At the DFT-PBEsol level, triclinic ZnTlAlSe3Te in P1 shows a calculated minimum vertical band gap of 0.378 eV.